## Ba2Ca2BiTe2Br (I4/mmm)
hybrid DFT (HSE06) results
remark: doubtful: the cell and its end members may not have kept one structure
energy of mixing from Ba4BiTe2Br and Ca4BiTe2Br in the I4/mmm structure: 61.52 meV/atom